(Nd, Ta) co-doped anatase TiO2 (1 Nd_Ti + 1 Ta_Ti in 16 f.u.), lowest arrangement found, stress-free, space group P1 by r2SCAN+rVV10 (remark: not checked against measurements) → effective coordination number of Nd 5.8, largest displacement of Nd from its ideal site 0.10 Å, mean bond length of Ta 1.979 Å, shortest bond of Ta 1.942 Å, effective coordination number of Ta 5.9, largest displacement of Ta from its ideal site 0.03 Å